Computed values

* elementary step CCCHC(CF2)O* → CCCHC(CF)O* + F* on the Al/Cu-terminated θ-CuAl2(101) surface: r²SCAN+rVV10//rev-vdW-DF2 (remark: the same calculation in rev-vdW-DF2 missed its lab check) activation barrier relative to the adsorbed reactant 0.33 eV
* SiH4* → SiH3* + H* on acac-precovered Ir(211) (1.6 acac/nm²), 1.82 nm² cell, acac: acetylacetonate: rev-vdW-DF2 (remark: this method missed its lab check on clean surfaces' barriers; the layer rearranges into a lower form than its reference; it may split as it lands; the layer has a lower arrangement that the search missed; counts from the reactant's rearranged layer; the search may have missed a lower arrangement of the layer; the saddle is mainly another motion than the bond's breaking; further bonds break past the saddle) activation barrier relative to the adsorbed reactant 0.43 eV
* surface reaction N2H4(ads) → 2 NH2(ads) on Rh(211) with 1.7 preadsorbed Cp ligands per nm², slab cell with a surface area of 1.78 nm²: r²SCAN+rVV10//rev-vdW-DF2 (remark: the same calculation in rev-vdW-DF2 missed its lab check on clean surfaces' barriers; the search may have missed a lower arrangement of the layer; the slab's lower magnetic state isn't used) activation barrier relative to the adsorbed reactant 0.42 eV, reverse activation energy relative to the separately adsorbed products 2.81 eV
* the reaction Ru(PhEt)(chd)* → Ru(cyclo[CH2CHCHCHCHCH])(PhEt)* + H* on Ru(10-15) precovered with 5.9 NH per nm², 1.69 nm² cell, PhEt: ethylbenzene, chd: 1,3-cyclohexadiene: RPBE//rev-vdW-DF2 (remark: a bond is so stretched that an adsorbate may be little more than its pieces; the layer rearranges into a higher form than its reference, and a lower one may exist; an adsorbate's ring lies on the surface, and has nearly left its metal; it may split as it lands; the barrier may be far too high, as the path may not begin at the reactant's lowest pose; the search may have missed a lower arrangement of the layer; the barrier may be too low, as DFT didn't follow the whole path; the reactant is unbound in this method, so this means little) activation barrier relative to the adsorbed reactant 0.83 eV